DFT results

r2SCAN meta-GGA predicts that La9Mg5Ni4 (P4/mmm) has a 5d-projected local density of states at the Fermi level per eV per lanthanum atom of 1.08, a 4f-projected local density of states at the Fermi level per eV per lanthanum atom of 0.12 and a 3d-projected local density of states at the Fermi level per eV per nickel atom of 0.28.
r2SCAN meta-GGA predicts that La2Ag2Zn3 (C2/m) has a 5d-projected local density of states at the Fermi level per eV per lanthanum atom of 1.16, a 4f-projected local density of states at the Fermi level per eV per lanthanum atom of 0.12, a 4d-projected local density of states at the Fermi level per eV per silver atom of 0.042 and a 3d-projected local density of states at the Fermi level per eV per zinc atom of 0.007.